With DFT (PBEsol), we obtain for PbSrNF [R3m, #160] (remark: doubtful) a V/N of 19.9 Å^3/atom.